Within ωB97X-D3(BJ), the transition state of the gas-phase ligand exchange Rh(MeCp)(chd) + AlCl3 → Rh(chd)Cl + Al(MeCp)Cl2 (singlet path, step 1 of 2; chd: 1,3-cyclohexadiene) is found to have a r_Al–C (bond formed during the reaction) of 2.04 Å and a Mayer bond order of the new Al–C bond made by the reaction of 0.75.
the gas-phase formation of Al(C2H5)2(CH3S) and C2H6 from Al(C2H5)3 and CH3SH by protonolysis was studied in ωB97X-D3(BJ), where its bond length r(Al–C) (reactant 1, reacting bond) equals 1.96 Å, its Mayer bond order of the first reactant's reacting aluminum–carbon bond equals 1.03, its q_Hirshfeld(Al) in the first reactant equals 0.57 e, its R_H–S (reacting bond in reactant 2) equals 1.34 Å and its H–S Mayer bond order in the second reactant (reacting bond) equals 0.98.
the gas-phase protolysis Al(CH3CH(CH3)O)(CH3)2 + PH3 → Al(CH3CH(CH3)O)(CH3)(PH2) + CH4 was studied in ωB97X-D3(BJ), where its bond length r(Al–C) (reactant 1, reacting bond) equals 1.95 Å, its Mayer bond order of the first reactant's reacting aluminum–carbon bond equals 1.08, its q_Hirshfeld(Al) in the first reactant equals 0.61 e, its R_H–P (reacting bond in reactant 2) equals 1.42 Å and its H–P Mayer bond order in the second reactant (reacting bond) equals 0.98.
the reactant complex of the gas-phase protolysis Al(CH3CH(CH3)O)(CH3O)(CH3) + CH3OH → Al(CH3CH(CH3)O)(CH3O)2 + CH4 (singlet) was studied in ωB97X-D3(BJ), where its r(Al–C) of the scissile bond equals 1.95 Å, its Mayer bond order for the aluminum–carbon bond that undergoes cleavage in the reaction equals 1.11, its r(H–O) of the scissile bond equals 0.97 Å, its Mayer bond order for the hydrogen–oxygen bond that undergoes cleavage in the reaction equals 0.91, its r_Al–O (bond formed during the reaction) equals 1.98 Å and its Mayer bond order of the new Al–O bond made by the reaction equals 0.50.
the ligand redistribution Al(CH3)2Cl(g) + BBr3(g) → Al(CH3)BrCl(g) + BBr2CH3(g) was studied in ωB97X-D3(BJ), where its bond length r(Al–C) (reactant 1, reacting bond) equals 1.94 Å, its Mayer bond order of the first reactant's reacting aluminum–carbon bond equals 1.10, its q_Hirshfeld(Al) in the first reactant equals 0.58 e, its R_B–Br (reacting bond in reactant 2) equals 1.89 Å, its B–Br Mayer bond order in the second reactant (reacting bond) equals 1.38 and its charge on the boron centre in the second reactant by Hirshfeld partitioning equals 0.09 e.
Within ωB97X-D3(BJ), the transition state of the gas-phase ligand exchange NbH3Cp2 + AlCl3 → NbH3CpCl + AlCpCl2 (singlet path, step 2 of 2) is found to have a r_Al–C (bond formed during the reaction) of 2.11 Å and a Mayer bond order of the new Al–C bond made by the reaction of 1.45.
Within ωB97X-D3(BJ), an intermediate of the gas-phase ligand exchange Co(CH2CHCH2)(CO)3 + Al(C2H5)3 → Co(C2H5)(CO)3 + Al(CH2CHCH2)(C2H5)2 (singlet, with both the old and the new bonds) is found to have a r_Al–C (bond formed during the reaction) of 2.36 Å and a Mayer bond order of the new Al–C bond made by the reaction of 0.64.